## TaNbP2O10 (space group P4mm, no. 99)
GGA-PBEsol results
hole mass (harmonic mean over directions): 1.888 m_e
shear modulus (Hill average): 67.30 GPa
Young's modulus (Hill average): 172.3 GPa
highest zone-centre vibration of the computed cell: 1151 cm⁻¹
energy of mixing from TaPO5 and NbPO5 in the P4/nmm structure: 0.604 meV/atom
Poisson's ratio (Hill average): 0.280

## wurtzite InP (space group P63mc), Ge substituting for P, 25% Ge
LDA results
remark: doubtful
net spin moment of the cell: 0.184 μB
largest spin moment on one atom: 0.066 μB

## TiCoSi(10-10) slab (space group P-62m, no. 189), 15.5-Å-thick slab
LDA results
remark: doubtful: it includes the strain energy of another functional's geometry
surface energy: 3.30 J/m²

## Si3C (space group P-1), B substituting for C, 1 in 8
GFN1-xTB (tight binding) results
density of states within about 0.4 eV of the Fermi level: 0.122 states/eV per atom

## nitratine (sodium nitrate), Ge-for-N substitution, dopant: Ge, 25%
LDA results
net spin moment of the cell: 0.996 μB
largest spin moment on one atom: 0.279 μB

## molybdenum phosphide(11-20) slab (space group P-6m2, no. 187), 6.5-Å-thick slab
GGA-PBE results
density of states within about 0.2 eV of the Fermi level: 0.790 states/eV per atom

## Si2CGe(11-20) slab (space group R3m, no. 160), 6.7-Å-thick slab
GGA-PBEsol results
work function: 4.54 eV

## AlPb2TaO6 (space group Pmm2, no. 25), neutral O-site vacancy (site 2 of 5), relative to the pure elements, supercell of 40 atoms
GGA-PBE results
remark: doubtful: it includes the strain energy of another functional's geometry
defect formation energy: 4.80 eV

## TiGe3O8 (space group Cmmm, no. 65), F-for-O substitution (site 2 of 3), site fraction 1/16
GGA-PBEsol results
lattice constant a: 6.234 Å
lattice constant b: 6.446 Å
lattice constant c: 5.904 Å
mean distance from the doped site to its 3 nearest neighbours: 2.094 Å
change in volume per atom: 1.466 %

## Sn2SiC(11-20) slab (space group R3m, no. 160), 7.7-Å-thick slab
LDA results
density of states within about 0.2 eV of the Fermi level: 0.330 states/eV per atom

## RuVO3 (space group R3c, no. 161)
GGA-PBE results
net moment: 0.20 μB per atom

## tin(1 1 0) slab (space group Fm-3m, no. 225), 6.8-Å-thick slab
GGA-PBE results
surface energy: 0.22 J/m²
experiment: Sn (phase not stated): mean surface energy 0.68 J/m² (at melting point)

## PdTeSe(0 1 0) slab (space group P2_1/c, no. 14), 9.6-Å-thick slab
GGA-PBE results
mean distance to the nearest neighbour: 2.597 Å
distance between the film's outermost nuclei: 8.215 Å
shortest distance between two atoms: 2.399 Å

## C54 titanium digermanide(1 0 0) slab (space group Fddd, no. 70), 6.2-Å-thick slab
BLYP results
work function: 3.53 eV

## gold, neutral Au vacancy, relative to the pure elements, supercell of 27 atoms
rVV10 results
remark: doubtful: it includes the strain energy of another functional's geometry
defect formation energy: 0.05 eV
experiment: Au (Fm-3m): vacancy formation energy 0.97 eV

## WMoGeSi3 (space group P4mm, no. 99)
GGA-PBEsol results
density of states within about 0.4 eV of the Fermi level: 0.152 states/eV per atom